wurtzite GaN (P63mc), interstitial F, charge +1, no free-carrier scattering, 1e20 defects/cm³, averaged over directions / r²SCAN + T-matrix and Boltzmann transport (remark: this method missed its lab check on dopants that give free carriers; the defect's scattering is probably a little low; rough, as an atom is too loosely held to be harmonic; its structure depends on the supercell's size) / lattice thermal conductivity at 200 K 137 W/(m K) / lattice thermal conductivity at 400 K 85.2 W/(m K) / lattice thermal conductivity at 600 K 63.2 W/(m K)
a free-standing (101) film of 8 cation layers cut from polar orthorhombic (Pca21) ZrO2, polar axis c, with 3 × (O replaced by NH) on each face per 37 Å² cell / HSE06 on r²SCAN+rVV10 geometries (remark: not checked against measurements; includes the effect of the field from its faces' net charge; the bare film is only metastable; it may have no barrier to the lower form; only metastable) / energy change from the bare film (per O replaced by NH, taking up NH3 and giving off H2O, negative if favorable) 0.876 eV
(0001) face of beta-Si₃N₄ carrying 6.0 NH₂ sites and 6.0 NH sites per nm², band of the antisymmetric Si-N stretch of NH bonded to two Si (2 modes per cell) at the reacting site before the step N-H* + HfBr4 → N-HfBr3* + HBr, 1.5 nm² supercell / r²SCAN+rVV10 (remark: such values missed their lab check in r2SCAN+rVV10; less sure, as it couples to atoms that were held) / harmonic wavenumber of the band's lowest mode 946 cm-1 / harmonic wavenumber of the band's highest mode 953 cm-1
monoclinic HfO₂(001) bearing 7.6 bridging OH per nm² (hydroxylated), reaction O-H* + (O)2Zr(C5H5)(NMe2)* → (O)3Zr(C5H5)* + HNMe2 (later ligand exchange; following O-H* + ZrCp(NMe2)3 → O-Zr(C5H5)(NMe2)2* + HNMe2 and then O-H* + O-Zr(C5H5)(NMe2)2* → (O)2Zr(C5H5)(NMe2)* + HNMe2; the grafted Zr is bonded to three O of the surface), 1.06 nm² surface cell / rev-vdW-DF2//r²SCAN+rVV10 (remark: r2SCAN+rVV10 missed its lab check on barriers; a higher saddle may lie on the way; the path ends above the lowest product, and the step's own rise may be far lower) / overall barrier (largest rise from any state to a later one, desorption included) 1.66 eV
diamond cubic Si, Coᵢ-B_Si complex, charge 0, C3v symmetry, local vibrational mode: the highest of 2, mainly a stretch of Si-B / r²SCAN / isotope shift of the harmonic wavenumber (¹⁰B in place of ¹¹B at the defect's B) 27.6 cm-1 / isotope shift of the harmonic wavenumber (³⁰Si in place of ²⁸Si at a Si 2.09 Å from the defect's B) -2.0 cm-1
bixbyite In₂O₃, Fᵢ-Mo_In complex, charge 0, spin 1, on the In site with 6 O at a mean 2.19 Å, about C1 symmetry, nucleus: F with 1 Mo at 2.07 Å, 2 In at 2.23 to 2.31 Å and 2 O at 2.33 to 2.37 Å, part of the defect, 2.07 Å from the atom with the most spin / r²SCAN on HSE06 geometries (remark: in a test radical the isotropic part was over 25% off the all-electron value) / isotropic ¹⁹F hyperfine coupling a 14.5 MHz / axial ¹⁹F hyperfine coupling b (A∥ = a + 2b) 12.1 MHz
a-Ga-Zn-O (cation ratio Ga:Zn = 1:5), Zn atom (bonded to 4 O at 1.90 to 2.07 Å) (the lower in coupling of 2 such), quenched structure 5, no defects / LAK on r²SCAN geometries (remark: such values missed their lab check; a learned potential made the glass) / quadrupole coupling C_Q of ⁶⁷Zn 22.9 MHz
rupture of the Si–N linkage upon HF₂⁻ attack on Si(NH₂)₃–NH₂ (a molecular model of silicon nitride) in aqueous media, 1 explicit waters beyond the reactants, c(etchant) = 1 mol/L, associative / LC-ωPBE-D3(BJ)/SMD//B3LYP-D4 (remark: this method missed its lab check; the change with temperature is unreliable; with so few waters the barrier may be far off; ωB97M-V's Si-N barriers are far below those from measured etch rates) / log10 of the Eyring rate per bond in s⁻¹ (80 °C, 1 mol/L of etchant) 2.6
Wulff shape of α (corundum, R-3c) Ga2O3, bare, built from the faces (0001), (01-12), (10-10), (11-20) / r²SCAN+rVV10 (remark: not checked against measurements) / area share of the (11-20) faces 25 % / area share of the (0001) faces 26 % / area share of the (01-12) faces 39 % / area share of the (10-10) faces 11 %
zinc-blende BN, S_N-C_B complex, trigonal C_3v center, charge q = +1 / r²SCAN / mean distance from C to 3 N neighbours (for the defect's C) 1.462 Å / net spin moment 1 μB
clean InP(110) surface, reaction Bi (adatom) + P (top layer) → Bi (top layer) + P (adatom) (an adatom's exchange into the top layer), surface cell area 1.47 nm² / RPBE//r²SCAN+rVV10 (remark: not checked against measurements) / reaction energy 0.75 eV / reaction energy (to the product, at the best site found) 0.58 eV
a-InGaZnO (In:Ga:Zn = 1:2:1), O atom (bonded to 2 In and 2 Ga; 2.92 Å from the defect) at an O vacancy with one H 2.4 Å away (charge -1; as H on metal; the missing O was bonded to 3 Ga; the metals nearest to the vacant site are Ga at 1.4 Å, Zn at 2.0 Å, Ga at 2.3 Å, Zn at 3.0 Å and Ga at 3.2 Å) / HSE06 on r²SCAN geometries (remark: such values missed their lab check; a learned potential made the glass; metals trap two of the electrons, and in HSE06 such forms are almost never as stable as charge +1) / quadrupole coupling C_Q of ¹⁷O 2.37 MHz
Nb₄N₃ (I4/mmm, no. 139), tantalum diffusion via vacancies, Nb-site species + V_Nb pair, chemical-potential range cut off by elemental precipitation or spontaneous vacancies, stability against other compounds not imposed / PBEsol on r²SCAN geometries (remark: the same calculation in r2SCAN missed its lab check; diffusion in real samples may be far faster) / activation energy of diffusion with equilibrium vacancies (Nb-rich) 5.57 eV / activation energy of diffusion with equilibrium vacancies (N-rich) 3.54 eV
β-SiC, point defect Ti_C, spin-1/2 defects of charge +1 at 1×10²⁰ cm⁻³, off-site Ti in a vacancy-interstitial-type geometry, free-carrier scattering omitted / r²SCAN + T-matrix and Boltzmann transport (remark: this method missed its lab check on dopants that give free carriers; the defect's scattering is probably a little low; leaves out scattering by the defect's spin or reorientation) / mean phonon-defect scattering rate from the force-constant change alone (2 THz) 0.40 ns⁻¹ / mean phonon-defect scattering rate from the force-constant change alone (3 THz) 2.4 ns⁻¹ / mean phonon-defect scattering rate from the force-constant change alone (4 THz) 10 ns⁻¹ / mean phonon-defect scattering rate from the force-constant change alone (6 THz) 150 ns⁻¹ / mean phonon-defect scattering rate from the force-constant change alone (8 THz) 240 ns⁻¹ / mean phonon-defect scattering rate from the force-constant change alone (12 THz) 160 ns⁻¹
freestanding (111) film of cubic-phase CeO₂ (fluorite, space group Fm-3m) with a thickness of 6 cation layers, 1×2 surface cell, unpassivated surfaces, 2 La_Ce and 1 V_O per 102 Å² supercell, dopants in the first (outermost) cation layer / r²SCAN on r²SCAN+rVV10 geometries (remark: the same calculation in r2SCAN+rVV10 missed its lab check) / segregation energy from the film's middle (negative if favorable) -0.517 eV per La
a-InGaZnO (In:Ga:Zn = 3:2:1), O atom (neighbours Ga at 1.82 Å (which has 4 O), Ga at 1.88 Å (5 O), In at 2.10 Å (6 O); 3.42 Å from the defect) at an O vacancy holding two H (charge 0; as two H on metals; the missing O was bonded to 3 In and 1 Ga; nearest metals In at 2.1 Å, Ga at 2.2 Å, In at 2.4 Å, In at 2.4 Å and Ga at 3.7 Å) / HSE06 on r²SCAN geometries (remark: such values missed their lab check; a learned potential made the glass; the sign means little, as η is near 1) / quadrupole coupling C_Q of ¹⁷O 3.93 MHz / field-gradient asymmetry η 0.87